| Crystal | Symmetry | Functional | Mean atomic volume [Å³/atom] |
|---|---|---|---|
| AuTl5Sb2 | R-3m | r2SCAN+rVV10 | 28.6 |
| monoclinic Sr8In2Ge | C2/m | DFT-r2SCAN | 39.7 |
| tetragonal Nb4WGe3 | I4/mcm | DFT-r2SCAN | 16.3 |
| Ba3Au4Zn7 | C2/m | DFT-r2SCAN | 22.6 |